Calculated properties

r²SCAN+rVV10 predicts that hexagonal Al5La (P6/mmm) has a magnetic moment of 0.00 μB/atom.
r²SCAN gives tetragonal Ga3Ru (P42/mnm) a magnetic moment of 0.00 μB/atom.
r²SCAN gives orthorhombic Na2GeOS2 (Cmc21) a magnetic moment of 0.00 μB/atom.
r²SCAN gives trigonal V2LaCs3O8 (P-3m1) a magnetic moment of 0.00 μB/atom.
r²SCAN gives Hf5Se4 (I4/m) a magnetic moment of 0.00 μB/atom.
r²SCAN predicts that orthorhombic ZrLa2Se5 (Pnma) has a magnetic moment of 0.00 μB/atom.
r²SCANh gives trigonal ZrPt7Sr8Te8O48 (P312) a magnetic moment of 0.00 μB/atom.
HSE06+D3 predicts that tetragonal Cd2GeS4 (I-42m) has a magnetic moment of 0.00 μB/atom.